Calculated properties

Calculations on the reaction O-Hf(MeCp)2(OMe)* + H2O + H2O → O-Hf(MeCp)2(OH)* + MeOH + H2O (co-reactant's ligand exchange; following O-H* + Hf(MeCp)2Me(OMe) → O-Hf(MeCp)2(OMe)* + CH4; the grafted Hf is bonded to one O of the surface) on hydroxylated α-cristobalite SiO2(101) with 4.9 single silanols per nm² (1.63 nm² cell) with r2SCAN+rVV10 yield a minimum possible magnitude of the imaginary frequency at the saddle point of 159 cm-1.

Calculations on the etch step (*Si)(*SiH)SiCl2 + HCl(g) → (*SiH)SiCl3 + *SiH (HCl breaking the Si-Si back bond; once the site has reacted with 1 HCl) on H-terminated Si(110) (one H per surface Si atom) (1.25 nm² cell) with r2SCAN+rVV10 (remark: so low a frequency is only rough) yield a lower limit on the imaginary-mode frequency νi at the saddle point of 75 cm-1.

Calculations on the etch step (*N)2SiF2 + HF(g) + HF(g) → (*N)SiF3 + *NH + HF(g) (HF breaking the Si-N back bond, with a second HF as the proton's relay; once the site has reacted with 1 HF) on amorphous Si3N4 surface with 4.3 F/nm² and 4.3 NH/nm² (at the Si that starts bonded to F at 1.58, F at 1.58, N at 1.72 and N at 1.74 Å, whose 1.72 Å bond breaks, 1.16 nm² cell) with r2SCAN+rVV10 (remark: one patch of a glass that a learned potential made; one site of one small amorphous model; the saddle covers only part of the step; the surface is metastable, as it has a lower form) yield a lower limit on the imaginary-mode frequency νi at the saddle point of 297 cm-1.

With r2SCAN+rVV10, we obtain for the etch step (*Ge)2GeF2 + HF(g) → (*Ge)GeF3 + *GeH (HF breaking the Ge-Ge back bond; once the site has reacted with 1 F2) on Ge(111), with one F on each top Ge atom (1.25 nm² cell) (remark: an adsorbed atom starts beneath the surface; other bonds change too; so low a frequency is only rough) a lower limit on the imaginary-mode frequency νi at the saddle point of 89 cm-1.

Calculations on the reaction HfCp2Me2 → Hf(C5H5)Me2* + C5H5* (HfCp2Me2 = bis(cyclopentadienyl)dimethylhafnium) on bare Ru(0001) (1.01 nm² cell) with r2SCAN+rVV10 yield a lower limit on the imaginary-mode wavenumber at the TS of 94 cm-1 and a ZPE correction to ETS (reference: separated reactants) of -0.21 eV.

Calculations on the reaction Hf(NO3)4 → Hf(NO3)3* + NO3* on amorphous HfO2 film surface with an areal OH density of 6.7/nm² (1.19 nm² cell) with r2SCAN+rVV10 (remark: one patch of a glass that a learned potential made) yield a lower limit on the imaginary-mode wavenumber at the TS of 72 cm-1.

With r2SCAN+rVV10, we obtain for the etch step *Al + *OH + HF(g) + NH3(g) → *Al-F + H2O(g) + NH3(g) (HF turning OH into H2O, with NH3 as the proton's relay) on AlN(0001), with OH on three in four of the top Al atoms and H2O on the rest (1.00 nm² cell) (remark: other bonds change too; the polar slab has an unscreened field; the saddle covers only a later part of the step; the surface is metastable, as it has a lower form; so low a frequency is only rough) a lower limit on the imaginary-mode frequency νi at the saddle point of 135 cm-1.

Calculations on the reaction C6H6N* + H2O → aniline + OH* at a full inhibitor layer of aniline (bound by aniline → C6H6N* + ½ H2; 2.6 per nm²) on bare Mo(110) (1.54 nm² cell) with r2SCAN+rVV10 yield a lower limit on the imaginary-mode wavenumber at the TS of 142 cm-1 and a ZPE correction to ETS (reference: separated reactants) of 0.08 eV.

With r2SCAN+rVV10, we obtain for the etch step (*Ge)2(*SiH)GeH + H2O(g) + H2O(g) → (*Ge)2(*SiH)Ge(OH) + H2(g) + H2O(g) (H2O replacing H, with a second H2O as the proton's relay) on Si0.5Ge0.5(100)-(2×1), with one H on each dimer atom (1.22 nm² cell) (remark: one random arrangement of the alloy) a lower bound on the imaginary frequency of the first-order saddle point of 1193 cm-1.

Calculations on the reaction O-H* + HfCp2Me2 → O-Hf(C5H5)Me2* + CpH (HfCp2Me2 = bis(cyclopentadienyl)dimethylhafnium) on amorphous WO3 with 4.1 OH per nm² (a model of tungsten's native oxide) (1.46 nm² cell) with r2SCAN+rVV10 (remark: an unconfirmed saddle; one patch of a glass that a learned potential made) yield a lower limit on the imaginary-mode wavenumber at the TS of 587 cm-1.

With r2SCAN+rVV10, we obtain for the etch step *Ga + *OH + HF(g) → *Ga-F + H2O(g) (HF turning OH into H2O) on hydroxylated β-Ga2O3(010), with 5.8 terminal OH and 5.8 bridging OH per nm² (1.37 nm² cell) (remark: so low a frequency is only rough) a lower limit on the imaginary-mode frequency νi at the saddle point of 143 cm-1.